## orthorhombic MgNiSi(010) slab (Pnma), thickness t = 9.9 Å
HSE12s results
calculated bandgap energy: 0.0 eV

## Ag2HgSI2 (Cmc21), (100) surface, 20.3 Å film
r2SCAN results
calculated bandgap energy: 1.8 eV

## tetragonal Hf2RhZn(110) slab (P4/mmm), thickness t = 9.3 Å
r²SCAN+rVV10+SOC results
calculated bandgap energy: 0.0 eV

## Ba3Pd2Ga2 (Immm), (100) surface, 10.9 Å film
TASK results
calculated bandgap energy: 0.0 eV

## Ba2Sr7, (10-11) film, about 10 Å thick ({811} on the underlying cubic axes)
HSE06 results
calculated bandgap energy: 0.0 eV

## tetragonal Cs3O4Re(100) slab (I-42m), thickness t = 16.8 Å
MS-B86bl results
calculated bandgap energy: 0.9 eV

## cubic AsCuZn (F-43m)
HSE06 results
calculated bandgap energy: 0.0 eV

## tetragonal Pd2Sc3Zn (P4/mmm)
HSE06 results
calculated bandgap energy: 0.0 eV

## FeNb2O6 (C2/m)
HSE06 results
calculated bandgap energy: 3.1 eV
measured: FeNb2O6 (columbite, Pbcn): optical gap 2.08 eV (Fe2+ to Nb5+ charge-transfer transition)

## tetragonal AlSc2Y(110) slab (P4mm), thickness t = 9.4 Å
HSEsol results
calculated bandgap energy: 0.0 eV

## Al7Ca3Mg2, slab model of the (100) surface, slab thickness of about 14 Å, surface indexed in the ordered cell
HSE06 results
calculated bandgap energy: 0.0 eV

## zinc blende BP
LDA results
calculated bandgap energy: 1.1 eV
measured: band gap 2.0 eV (298 K)

## orthorhombic AsAu2RbS4(100) slab (I222), thickness t = 9.3 Å
PBEsol+D3 results
calculated bandgap energy: 1.3 eV

## Mg4RhAu2Ag (R-3m)
r²SCAN+SOC results
calculated bandgap energy: 0.0 eV

## rhombohedral AlAu2Ca(11-20) slab (R-3m), thickness t = 8.9 Å
PBEsol results
calculated bandgap energy: 0.0 eV

## rhombohedral AsSn2Te(11-20) slab (R3m), thickness t = 4.1 Å
r2SCAN results
calculated bandgap energy: 0.0 eV